First-principles data

compound	symmetry	functional	optical absorption per unit volume of a small spherical particle in water between 400 and 700 nm [μm²/μm³]	optical absorption per unit volume of a small spherical particle in water between 700 and 1350 nm [μm²/μm³]
Mg6HgPb2	P-62m	DFT (r2SCAN)	8.6	2.7
Ni4Pt5Ag	P4/mmm	DFT (r2SCAN)	14	3.2